Calculated properties

We ran DFT-PBE on EuO in Fm-3m and found that its total magnetic moment per atom is 3.48 μB per atom. In experiments on it, the saturation moment per atom is 3.4 μB (ground state).

When cubic Laves phase GdAl2 is calculated with hybrid DFT (HSE06), the total magnetic moment per atom is 2.46 μB per atom. As measured, GdAl2 (Fd-3m) has a saturation moment per atom of 2.37 μB (printed per Gd atom).